First-principles data

1. Ga1 P1, V_P-Zn_Ga pair, charge +2, atom: Ga with 3 P at 2.29 to 2.30 Å, 2.9 Å from the defect: PBEsol ΔSCF on r2SCAN geometries (remark: such values missed their lab check, which had only other elements; one k-point can split like atoms by about 0.3 eV) core-level Ga 2p binding-energy shift (relative to the perfect crystal) 1.03 eV
2. amorphous Ga2O3, Ga atom (neighbours O at 1.91, 1.91, 1.96 and 2.01 Å; H at 1.57 Å; nearest metal Ga at 2.77 Å; 1.57 Å from the defect) at an O vacancy with one H 2.1 Å away (charge -1; as H on metal; the missing O was bonded to 3 Ga; the metals nearest to the vacant site are Ga at 1.4 Å, Ga at 1.6 Å, Ga at 2.2 Å, Ga at 3.2 Å and Ga at 3.6 Å): HSE06 ΔSCF on r2SCAN geometries (remark: not checked against measurements; a learned potential made the glass; metals trap two of the electrons; without the cell's charged background, about 0.2 eV higher per unit of positive charge) core-level Ga 2p binding-energy shift (relative to its element's mean in the defect-free film) -0.41 eV
3. indium gallium oxide (amorphous, 1 In per 5 Ga), Ga atom (with a share of the trapped electrons; neighbours O at 1.91, 1.91 and 1.94 Å; nearest metal Ga at 2.49 Å; 2.48 Å from the defect) at an O vacancy holding one H (charge -1; as H on metal; the missing O was bonded to 3 Ga; nearest metals Ga at 1.6 Å, Ga at 1.8 Å, Ga at 2.5 Å, Ga at 3.4 Å and Ga at 3.6 Å): LAK ΔSCF on r2SCAN geometries (remark: not checked against measurements; a learned potential made the glass; metals trap two of the electrons, and in HSE06 such forms are almost never as stable as charge +1; without the cell's charged background, about 0.2 eV higher per unit of positive charge) core-level Ga 2p binding-energy shift (relative to its element's mean in the defect-free film) -0.65 eV
4. alpha-quartz SiO2 in P3221, #154, Cu_i-Ga_Si pair, charge 0, atom: Ga with 4 O at 1.77 to 1.87 Å, part of the defect: PBEsol ΔSCF on r2SCAN geometries (remark: such values missed their lab check, which had only other elements) core-level Ga 2p binding-energy shift (relative to Ga on Si's site at charge -1) 1.39 eV
5. pseudomorphic Al0.25Ga0.75N on GaN(0001), Ga atom (bonded to 3 N at 1.95 to 2.00 Å; 1.9 Å from the defect's centre; 6.3 Å into the GaN from the interface at the Ga face (0001) of GaN) at an N vacancy (charge 0; spin moment 1 μB; 6.2 Å into the GaN from the interface at the N face (000-1) of GaN) in a stack: HSE06 ΔSCF (remark: atoms' shifts narrowly missed their lab check; one small model of the interface; the alloy is an ordered stand-in; the mean of any spin-split line; includes a move of the unpaired electrons, which photoemission may not show) core-level Ga 2p binding-energy shift (relative to the same atom without the defect) -0.24 eV
6. Mg1 O1, Li_Mg-Ga_Mg pair, charge 0, atom: Ga with 6 O at 1.99 to 2.08 Å, part of the defect: r2SCAN ΔSCF (remark: such values missed their lab check, which had only other elements) core-level Ga 2p binding-energy shift (relative to Ga on Mg's site at charge +1) -0.44 eV, initial-state part of the Ga 2p shift (relative to Ga on Mg's site at charge +1) -0.44 eV, final-state (screening) part of the Ga 2p shift (relative to Ga on Mg's site at charge +1) 0.00 eV
7. coherently strained Al0.25Ga0.75As on GaAs(001), Ga atom (bonded to 1 Ga at 2.37 Å and 3 As at 2.48 to 2.50 Å; bonded to the added Ga; 6.3 Å into the Al0.25Ga0.75As from the interface) at Ga on As's site (charge -2; 5.0 Å into the Al0.25Ga0.75As from the interface) in a stack: HSE06 ΔSCF (remark: atoms' shifts narrowly missed their lab check; one small model of the interface; the alloy is an ordered stand-in) core-level Ga 2p binding-energy shift (relative to the same atom without the defect) -1.29 eV
8. gallium zinc oxide (amorphous, 2 Ga per 1 Zn), Ga atom (with a share of the trapped electrons; neighbours O at 1.94, 1.97 and 2.06 Å; nearest metal Zn at 2.44 Å; 3.0 Å from the defect) at interstitial H (charge -1; as a hydroxyl; nearest metals Ga at 2.4 Å, Zn at 2.7 Å, Ga at 2.7 Å, Ga at 3.0 Å and Zn at 3.1 Å): LAK ΔSCF on r2SCAN geometries (remark: not checked against measurements; a learned potential made the glass; metals trap two of the electrons; without the cell's charged background, about 0.2 eV higher per unit of positive charge) core-level Ga 2p binding-energy shift (relative to its element's mean in the defect-free film) -0.46 eV
9. As1 Ga1, Ir_i center, charge -1, atom: Ga with 1 Ir at 2.38 Å and 4 As at 2.38 to 2.79 Å, 2.4 Å from the defect: PBEsol ΔSCF on r2SCAN geometries (remark: such values missed their lab check, which had only other elements; one k-point can split like atoms by about 0.3 eV) core-level Ga 2p binding-energy shift (relative to the perfect crystal) -0.57 eV
10. amorphous In-Ga-Zn oxide (In:Ga:Zn = 4:1:1), Ga atom (with a share of the trapped electrons; neighbours O at 1.91, 1.92 and 1.95 Å; nearest metal In at 2.82 Å; 2.52 Å from the defect) at an O vacancy holding one H (charge -1; as H on metal; the missing O was bonded to 2 In, 1 Ga and 1 Zn; nearest metals Zn at 2.0 Å, In at 2.2 Å, In at 2.3 Å, Ga at 2.5 Å and Ga at 3.3 Å): HSE06 ΔSCF on r2SCAN geometries (remark: not checked against measurements; a learned potential made the glass; it may ionize in a larger cell; metals trap two of the electrons, and in HSE06 such forms are almost never as stable as charge +1; without the cell's charged background, about 0.2 eV higher per unit of positive charge) core-level Ga 2p binding-energy shift (relative to its element's mean in the defect-free film) -0.63 eV
11. indium gallium oxide (amorphous, 2 In per 1 Ga), Ga atom (neighbours O at 1.81, 1.82 and 1.85 Å; H at 1.65 Å; nearest metal In at 3.21 Å; 1.65 Å from the defect) at an O vacancy holding one H (charge +1; as H on metal; the missing O was bonded to 2 In and 1 Ga; nearest metals Ga at 1.9 Å, In at 2.1 Å, In at 2.7 Å, In at 3.3 Å and In at 3.5 Å): LAK ΔSCF on r2SCAN geometries (remark: not checked against measurements; a learned potential made the glass; without the cell's charged background, about 0.2 eV higher per unit of positive charge) core-level Ga 2p binding-energy shift (relative to its element's mean in the defect-free film) 0.06 eV
12. amorphous In-Ga-Zn oxide (In:Ga:Zn = 1:2:1), Ga atom (neighbours O at 1.84, 1.85, 1.87 and 1.90 Å; nearest metal Ga at 2.80 Å; 1.93 Å from the defect) at an O vacancy (charge +2; the missing O was bonded to 2 Ga and 1 Zn; nearest metals Ga at 1.9 Å, Zn at 2.3 Å, Ga at 2.6 Å, Zn at 3.2 Å and Zn at 3.2 Å): LAK ΔSCF on r2SCAN geometries (remark: not checked against measurements; a learned potential made the glass; without the cell's charged background, about 0.2 eV higher per unit of positive charge) core-level Ga 2p binding-energy shift (relative to its element's mean in the defect-free film) 0.80 eV
13. amorphous In-Ga-Zn oxide (In:Ga:Zn = 1:4:1), Ga atom (neighbours O at 1.94, 1.95, 1.99, 2.13 and 2.14 Å; H at 1.66 Å; nearest metal Zn at 2.63 Å; 1.66 Å from the defect) at an O vacancy holding two H (charge 0; as two H on metals; the missing O was bonded to 3 Ga and 1 Zn; nearest metals Ga at 1.7 Å, Ga at 2.0 Å, Ga at 2.4 Å, Zn at 2.7 Å and Ga at 3.5 Å): r2SCAN ΔSCF (remark: not checked against measurements; a learned potential made the glass) core-level Ga 2p binding-energy shift (relative to its element's mean in the defect-free film) -0.40 eV
14. gallium zinc oxide (amorphous, 1 Ga per 2 Zn), nearest metal to an H on metal at an O vacancy holding two H (charge +2): LAK ΔSCF on r2SCAN geometries (remark: not checked against measurements; a learned potential made the glass; without the cell's charged background, about 0.2 eV higher per unit of positive charge) core-level Ga 2p binding-energy shift (relative to its element's mean in the defect-free film, mean over 4 sites where that is Ga) 0.44 eV, core-level Ga 2p binding-energy shift (relative to its element's mean in the defect-free film, lowest of 4 sites where that is Ga) -0.01 eV, core-level Ga 2p binding-energy shift (relative to its element's mean in the defect-free film, highest of 4 sites where that is Ga) 0.97 eV
15. Al2O3 on (0001) GaN, Ga atom (bonded to 4 N at 1.90 to 1.96 Å; 4.0 Å from the defect's centre; 3.5 Å into the GaN from the interface at the Ga face (0001) of GaN) at interstitial H (charge -1; 0.1 Å into the amorphous Al2O3 from the interface at the Ga face (0001) of GaN) in a stack: PBEsol ΔSCF on HSE06 geometries (remark: atoms' shifts narrowly missed their lab check; one small model of the interface; the glass has partly ordered) core-level Ga 2p binding-energy shift (relative to the mean line inside the GaN without the defect) -0.50 eV, initial-state part of the Ga 2p shift (relative to the mean line inside the GaN without the defect) -0.50 eV, final-state (screening) part of the Ga 2p shift (relative to the mean line inside the GaN without the defect) 0.00 eV
16. amorphous 2:3:1 indium-gallium-zinc oxide, Ga atom (neighbours O at 1.83, 1.90, 1.91 and 1.94 Å; H at 1.74 Å; nearest metal In at 3.08 Å; 1.74 Å from the defect) at an O vacancy holding one H (charge +1; as H on metal; the missing O was bonded to 2 In and 2 Ga; nearest metals In at 2.1 Å, Ga at 2.2 Å, Ga at 2.4 Å, In at 2.5 Å and Zn at 2.9 Å): LAK ΔSCF on r2SCAN geometries (remark: not checked against measurements; a learned potential made the glass; without the cell's charged background, about 0.2 eV higher per unit of positive charge) core-level Ga 2p binding-energy shift (relative to its element's mean in the defect-free film) -0.18 eV